Simulation summary

According to r²SCAN on HSE06 geometries, Y on Hf's site next to interstitial H in HfSiO4 in I41/amd (charge +1, spin 1/2, about C1 symmetry) has a total hydrogen spin population of 0.00 electrons, a total hafnium spin population of -0.02 electrons, a total oxygen spin population of 1.04 electrons, a total silicon spin population of -0.02 electrons and a total yttrium spin population of 0.00 electrons.